{"compound": "CsRbNa2Ti2O6", "space_group": "Amm2", "system": "+1.2% uniaxial strain along [100]", "method": "MACE-MPA-0 (machine-learned potential)", "strain energy E_s [meV atom⁻¹]": 1.309, "axial stress under uniaxial loading (tensile positive) [GPa]": 2.167}
{"compound": "ordered InTe0.5Se0.5", "space_group": "Cm", "system": "+2% uniaxial strain parallel to [010]", "method": "r2SCAN+D3(BJ)", "strain energy E_s [meV atom⁻¹]": 1.612, "axial stress under uniaxial loading (tensile positive) [GPa]": 0.862}
{"compound": "D019 Fe3Ga", "system": "(10-10) plane strained biaxially by -1.6%", "method": "PET-OMat-S (machine-learned potential)", "strain energy E_s [meV atom⁻¹]": 4.370, "mean in-plane stress σ_∥ (positive = tensile) [GPa]": -3.769}
{"compound": "GaAl2N3", "space_group": "I4/mmm", "system": "(001) plane strained biaxially by +1.6%", "method": "PET-OMAD-S (machine-learned potential)", "strain energy E_s [meV atom⁻¹]": 5.386, "mean in-plane stress σ_∥ (positive = tensile) [GPa]": 5.978}
{"compound": "BeAg2GeS4", "space_group": "I-4", "system": "+3.38% [110]/[001] shear strain", "method": "mBEEF", "strain energy E_s [meV atom⁻¹]": 2.128, "τ_shear [GPa]": 1.034}
{"compound": "Hf2Mn3Ir", "space_group": "R-3m", "system": "(11-20) plane strained biaxially by -2%", "method": "SevenNet-0 (machine-learned potential)", "remark": "not the ground state; doubtful: it relaxed to a cell whose proportions differ from the given one's by over 8%", "strain energy E_s [meV atom⁻¹]": 7.937, "mean in-plane stress σ_∥ (positive = tensile) [GPa]": -4.238}
{"compound": "Al", "system": "-2.4% uniaxial strain parallel to [111]", "method": "WC", "remark": "doubtful: the k-mesh, or the interpolation on it, may be too coarse", "strain energy E_s [meV atom⁻¹]": 4.115, "axial stress under uniaxial loading (tensile positive) [GPa]": -3.972}
{"compound": "NbAs", "space_group": "I4_1md", "system": "+1.8% [100]/[001] shear strain", "method": "DFT-PBEsol", "strain energy E_s [meV atom⁻¹]": 1.201, "τ_shear [GPa]": 1.422}
{"compound": "L12 Fe3Ge", "system": "(001) plane strained biaxially by -1.6%", "method": "SevenNet-l3i5 (machine-learned potential)", "strain energy E_s [meV atom⁻¹]": 2.601, "mean in-plane stress σ_∥ (positive = tensile) [GPa]": -2.219}
{"compound": "TiO2-II", "system": "+1.2% uniaxial strain parallel to [010]", "method": "mBEEF", "strain energy E_s [meV atom⁻¹]": 0.948, "axial stress under uniaxial loading (tensile positive) [GPa]": 2.727}
{"compound": "Nb3Pd2", "space_group": "I4/mmm", "system": "(001) plane strained biaxially by +3%", "method": "PET-OMat-S (machine-learned potential)", "strain energy E_s [meV atom⁻¹]": 24.21, "mean in-plane stress σ_∥ (positive = tensile) [GPa]": 6.918}
{"compound": "Ag2CdSnS4", "space_group": "Pm", "system": "+3% uniaxial strain parallel to [100]", "method": "r2SCAN+rVV10", "strain energy E_s [meV atom⁻¹]": 3.537, "axial stress under uniaxial loading (tensile positive) [GPa]": 1.590}
{"compound": "ordered Sr2Zn0.5Cd0.5Bi2", "space_group": "Cm", "system": "(001) plane strained biaxially by +2.4%", "method": "MACE-MPA-0 (machine-learned potential)", "strain energy E_s [meV atom⁻¹]": 5.637, "mean in-plane stress σ_∥ (positive = tensile) [GPa]": 1.206}
{"compound": "ordered TlCd0.5Zn0.5F3", "space_group": "P4/mmm", "system": "+2.4% biaxial strain in (001), no Poisson relaxation", "method": "r2SCAN+SOC", "strain energy E_s [meV atom⁻¹]": 9.045, "mean in-plane stress σ_∥ (positive = tensile) [GPa]": 3.615}
{"compound": "Cu2CdGeSe3Te", "space_group": "Cm", "system": "+1% uniaxial strain parallel to [010]", "method": "DFT-PBEsol", "strain energy E_s [meV atom⁻¹]": 0.441, "axial stress under uniaxial loading (tensile positive) [GPa]": 0.585}
{"compound": "SiP", "space_group": "C2/m", "system": "+3% uniaxial strain parallel to [010]", "method": "rVV10", "strain energy E_s [meV atom⁻¹]": 7.928, "axial stress under uniaxial loading (tensile positive) [GPa]": 3.953}
{"compound": "Ga2BP3", "space_group": "P3m1", "system": "-2.4% uniaxial strain parallel to [0001]", "method": "DFT-PBEsol", "strain energy E_s [meV atom⁻¹]": 7.122, "axial stress under uniaxial loading (tensile positive) [GPa]": -5.370}
{"compound": "ordered K1.5Na0.5Mo0.5W0.5O4", "space_group": "P3m1", "system": "-0.5% uniaxial strain parallel to [11-20]", "method": "DFT (r2SCAN)", "strain energy E_s [meV atom⁻¹]": 0.064, "axial stress under uniaxial loading (tensile positive) [GPa]": -0.214}
{"compound": "alpha-cristobalite SiO2", "system": "ε = +3% along [001], all other strain components zero", "method": "DFT (r2SCAN)", "strain energy E_s [meV atom⁻¹]": 1.896, "axial stress under uniaxial loading (tensile positive) [GPa]": 1.390}
{"compound": "β-InSe", "system": "-1% uniaxial strain parallel to [11-20]", "method": "PET-OMAD-S+D3(BJ) (machine-learned potential)", "strain energy E_s [meV atom⁻¹]": 0.504, "axial stress under uniaxial loading (tensile positive) [GPa]": -0.568}
{"compound": "wurtzite SiC", "system": "+2.25% [11-20]/[1-100] shear strain", "method": "PBEsol+D3(BJ)", "strain energy E_s [meV atom⁻¹]": 3.227, "τ_shear [GPa]": 4.470}
{"compound": "Ruddlesden-Popper Sr2TiO4", "system": "+2.4% [110]/[001] shear strain", "method": "vdW-DF-cx", "strain energy E_s [meV atom⁻¹]": 1.733, "τ_shear [GPa]": 1.713}
{"compound": "Ba4Y3LuO10", "space_group": "Cm", "system": "(010) plane strained biaxially by -1%", "method": "DFT (r2SCAN)", "strain energy E_s [meV atom⁻¹]": 1.748, "mean in-plane stress σ_∥ (positive = tensile) [GPa]": -1.545}
{"compound": "Mg2Si", "space_group": "Fm-3m", "system": "-2% biaxial strain in the (111) plane", "method": "DFT-PBEsol", "strain energy E_s [meV atom⁻¹]": 7.274, "mean in-plane stress σ_∥ (positive = tensile) [GPa]": -2.809}